Simulation summary

Ag₂GaAl₆ intermetallic (C2/m), (1 0 0)-oriented surface, 16.9 Å thin film
functional: PET-MAD-S 1.6 (machine-learned potential)
remark: doubtful
surface energy: 1.11 J/m²

Ca₄Pd₃PtIn₂ intermetallic (P1)
functional: PET-OMAD-S (machine-learned potential)
volume: 22.3 Å³ per atom

Mn₂Pd₄InBi intermetallic (C2/m)
functional: r2SCAN
volume: 17.1 Å³ per atom

Zr4NiAg (P4/mcc), (101) surface, 8.2 Å film
functional: PBEsol
theoretical band gap: 0.00 eV

Ba₄Pd₈As₄Bi₃Sb (Amm2)
functional: r2SCAN
density of states within about 0.4 eV of the Fermi level: 0.411 states/eV per atom
energy of mixing from BaPd2AsSb and BaPd2AsBi in the I4/mmm structure: -0.146 meV/atom

Ag₂Cu₃NiSn₂ intermetallic (Pmm2)
functional: r2SCAN
lattice constant a: 4.420 Å
lattice constant b: 5.509 Å
lattice constant c: 5.056 Å

CaMg₂Pt₉ intermetallic (R3̄m), neutral Pt vacancy (12-fold site), 36-atom supercell, referenced to the pure elements
functional: r2SCAN
defect formation energy: 0.62 eV

SnAu2F8, Hg substituting for Au in a sheet, 1 in 6
functional: PBEsol
electron affinity: 7.85 eV

silver copper tin selenide (Ag₂CuSnSe₄) (I4̄)
functional: PBEsol
volume: 24.7 Å³ per atom

BaSbAsO₆ (P312), neutral H interstitial, 27-site supercell
functional: r2SCAN+D4
net spin moment of the cell: 1 μB
largest spin moment on one atom: 0.199 μB

copper mercury iodide (P4̄2m), neutral Hg on the I site, 28-atom supercell, referenced to the pure elements
functional: r2SCAN+D3(BJ)-ATM
defect formation energy: 1.86 eV

KInS (Cmcm), (001) surface, 9.0 Å film
functional: LDA
ionization potential: 4.03 eV

barium iridium rhodium boride (BaIrRhB₂) (I4̄m2), (1 0 0)-oriented surface, 5.8 Å thin film
functional: HSE06
remark: doubtful: it includes the strain energy of another functional's geometry
surface energy: 1.66 J/m²

Ga5Al2P7 (R3m), neutral Ga vacancy (site 5 of 5), 42-atom cell, from the pure elements
functional: r2SCAN+D3(BJ)-ATM
remark: doubtful: it includes the strain energy of another functional's geometry
defect formation energy: 5.01 eV

layered LiMoO2 (R-3m)
functional: vdW-DF
density of states within about 0.2 eV of the Fermi level: 0.249 states/eV per atom
mean Fermi velocity: 6.426 10⁵ m/s

Cu2CoCrO4 (C2/m)
functional: PBEsol
largest spin moment on one atom: 2.346 μB